DFT results

crystal, space group, functional, energy span from the hole-doping limit to the electron-doping limit [eV]
PdCs2Br4, "P4/mmm, tetragonal", "derived from HSE06, and from the study of doping limits (r²SCAN+rVV10, against HSE06's band edges)", 1.05